* anatase titanium dioxide, cobalt at the titanium position, charge 0, spin 1/2, about C2v symmetry, nucleus: Ti with 6 O at 1.94 to 1.96 Å, 3.74 Å from the atom with the most spin, mean of 2 alike: HSE06 hybrid DFT (remark: not checked against measurements; a lower, rearranged state exists) quadrupole coupling constant eQV_zz/h for titanium-47 10.4 MHz, η_EFG 0.16
* MgO (Fm-3m), Ti on Mg's site next to interstitial H, charge 0, spin 1/2, about Cs symmetry, nucleus: Ti with 1 H at 1.62 Å and 6 O at 2.15 to 2.18 Å, part of the defect and with the most spin: PBEsol on HSE06 geometries (remark: not checked against measurements) quadrupole coupling constant eQV_zz/h for titanium-47 43.9 MHz
* 4H-silicon carbide, beryllium-titanium pair (Be_Si–Ti_Si), 4H polytype, charge 0, spin 1, on the hexagonal site of Si and the quasi-cubic site of Si, about Cs symmetry, nucleus: Ti with 4 C at 1.99 to 2.06 Å, part of the defect, 4.33 Å from the atom with the most spin: DD-PBE0 on HSE06 geometries (remark: not checked against measurements) quadrupole coupling constant eQV_zz/h for titanium-47 15.0 MHz
* A-type lanthanum oxide, titanium at the lanthanum position, charge +2, spin 1/2, about Cs symmetry, nucleus: Ti with 4 O at 1.82 to 1.84 Å, part of the defect, 3.32 Å from the atom with the most spin: r2SCAN on HSE06 geometries (remark: not checked against measurements) quadrupole coupling constant eQV_zz/h for titanium-47 54.9 MHz
* monoclinic zirconia, titanium-oxygen pair (Ti_Zr–O_i), charge +1, spin 1/2, about C1 symmetry, nucleus: Ti with 7 O at 1.87 to 2.35 Å, part of the defect, 2.98 Å from the atom with the most spin: r2SCAN on HSE06 geometries (remark: not checked against measurements) quadrupole coupling constant eQV_zz/h for titanium-47 16.5 MHz
* ordered Hf0.5Zr0.5O2 (Pc, no. 7), lanthanum-titanium pair (La_Zr–Ti_Hf), polar orthorhombic phase, Hf and Zr in alternate (001) planes, charge -2, spin 1/2, about C1 symmetry, nucleus: Ti with 7 O at 1.92 to 2.48 Å, part of the defect and with the most spin: r2SCAN on HSE06 geometries (remark: not checked against measurements) quadrupole coupling constant eQV_zz/h for titanium-47 -40.8 MHz
* monoclinic hafnium oxide (P21/c, no. 14), titanium-nitrogen pair (Ti_Hf–N_i), charge 0, spin 1/2, about C1 symmetry, nucleus: Ti with 7 O at 1.94 to 2.54 Å and 1 N at 2.04 Å, part of the defect, 2.04 Å from the atom with the most spin: PBEsol on HSE06 geometries (remark: not checked against measurements; this charge is never the stable one) quadrupole coupling constant eQV_zz/h for titanium-47 39.3 MHz
* aluminum nitride (AlN), titanium-zinc pair (Ti_Al–Zn_Al), charge -1, spin 1/2, about Cs symmetry, nucleus: Ti with 4 N at 1.90 to 2.10 Å, part of the defect and with the most spin: PBEsol on HSE06 geometries (remark: not checked against measurements) quadrupole coupling constant eQV_zz/h for titanium-47 23.7 MHz